{"formula": "Ir3Zr5C", "sg": "P63/mcm, hexagonal", "xc": "r2SCAN", "net moment [μB per atom]": 0.00}
{"formula": "AuCuS", "sg": "Fd-3m, cubic", "xc": "r2SCAN", "net moment [μB per atom]": 0.00}
{"formula": "PbBaGeI4", "sg": "P2/m, monoclinic", "xc": "r2SCAN+rVV10", "net moment [μB per atom]": 0.00}
{"formula": "Li2HfC3N6", "sg": "R-3c, rhombohedral", "xc": "r2SCAN", "net moment [μB per atom]": 0.00}
{"formula": "LiHCl2", "sg": "P-421m", "xc": "r2SCAN", "net moment [μB per atom]": 0.00}
{"formula": "AcGeSb", "sg": "Cmcm, orthorhombic", "xc": "r2SCAN+rVV10", "net moment [μB per atom]": 0.00}
{"formula": "MnH3AsO6", "sg": "P1, triclinic", "xc": "r2SCAN+rVV10", "net moment [μB per atom]": 0.00}
{"formula": "RbH4Cl5", "sg": "I-4, tetragonal", "xc": "r2SCAN", "net moment [μB per atom]": 0.00}